DFT results

Task: estimate the optB86b-vdW result for the (010) facet of TiTaSiGe (space group Cm, no. 8) (d_slab = 5.4 Å).
Answer: E_vac − EF 4.45 eV

Q: What does r2SCAN meta-GGA give for the (11-20) facet of TaMoN2 (space group P3m1, no. 156) (d_slab = 6.1 Å)?
A: The E_vac − EF is 3.75 eV.

Task: estimate the r2SCAN meta-GGA result for the (010) surface of TaW3Mo (space group Fmm2) (6.7 Å film).
Answer: E_vac − EF 4.86 eV

Q: What does vdW-DF-cx give for the (11-20) facet of δ′-NbN (d_slab = 7.5 Å)?
A: The E_vac − EF is 3.72 eV.
In the lab, NbN (phase not stated) shows a work function of 3.92 eV.

Task: estimate the PBE+D4 result for the (11-20) surface of SrAl2Si2 (space group P-3m1) (6.3 Å film).
Answer: E_vac − EF 3.76 eV

Q: What does DFT (PBE) give for the (111) surface of NiSi2 (space group Fm-3m) (15.6 Å film)?
A: The E_vac − EF is 4.51 eV.
As measured, NiSi2 (Fm-3m) has a work function of 5.03 eV.

Task: estimate the DFT (PBE) result for the (001) surface of Ti3Nb2N5 (space group Immm) (7.6 Å film).
Answer: E_vac − EF 3.44 eV

Task: estimate the r2SCAN meta-GGA result for the (111) facet of Ru (space group Fm-3m, no. 225) (d_slab = 10.9 Å).
Answer: E_vac − EF 4.96 eV
Experiment gives Ru (hcp, P63/mmc) a work function of 4.8 eV (polycrystal).

Task: estimate the DFT (PBEsol) result for the neutral sulfur vacancy in a sheet of ZrS2 (36-atom host supercell).
Answer: E_vac − EF 5.18 eV

Task: estimate the DFT (PBEsol) result for a bismuth-for-tungsten substitution in a sheet of WSeTe (substituted fraction x = 1/12).
Answer: E_vac − EF 4.63 eV

Q: What does rVV10 give for the (110) surface of ZrTiN2 (space group P4/mmm) (8.9 Å film)?
A: The E_vac − EF is 2.59 eV.

Q: What does DFT (PBEsol) give for the (001) facet of D1a MoNi4 (d_slab = 7.0 Å)?
A: The E_vac − EF is 4.84 eV.

Q: What does DFT-LDA give for the (010) facet of PtPdTe4 (space group P21/c, no. 14) (d_slab = 13.5 Å)?
A: The E_vac − EF is 4.75 eV.

Task: estimate the DFT (PBE) result for the (001) facet of Fe2GeSi (space group P21, no. 4) (d_slab = 13.8 Å).
Answer: E_vac − EF 4.54 eV

Task: estimate the r2SCAN meta-GGA result for the (010) facet of CrTiZrN3 (space group Imm2, no. 44) (d_slab = 4.4 Å).
Answer: E_vac − EF 3.09 eV

Q: What does r2SCAN meta-GGA give for the (010) facet of ZrTiSi4 (space group Amm2, no. 38) (d_slab = 5.4 Å)?
A: The E_vac − EF is 4.42 eV.